Simulation summary

[rev-vdW-DF2] the reaction Ta(NH3)F5* → TaF5* + NH3* on N-terminated ε-TaN(10-11) (remark: the barrier may be far too high, as the path may not begin at the reactant's lowest pose): r(Ta···N) of the scissile bond in the transition structure = 2.79 Å, absolute value of the transition-state imaginary frequency, frozen slab = 175 cm-1, net Bader charge of the adsorbate at the transition state = -0.40 e, ZPE(TS) − ZPE(reactant state) = -0.07 eV